(0001) InGaO3 surface [R-3], 14.3 Å thick film by PBEsol => calculated electronic band gap 1.54 eV; vs measured: bulk InGaO3 (β-Ga2O3 type, C2/m): band gap 3.3 eV (approximate)
ordered Hf0.25Ti0.75O2 [C2/m] by GW (G₀W₀@PBE) => calculated electronic band gap 3.39 eV
tetrataenite (NiFe), (101) face, 10.3 Å thick film by r2SCAN+rVV10 => calculated electronic band gap 0.00 eV
Hf3ZrS8 [P2/m], sheet, 1 layer by HSE06@PBE => calculated electronic band gap 2.13 eV